Within DFT (PBE), D in Rh–1000 ppm Ir at 175 °C is found to have an activation energy for migration of 0.457 eV and a trap binding energy E_b of -0.0123 eV.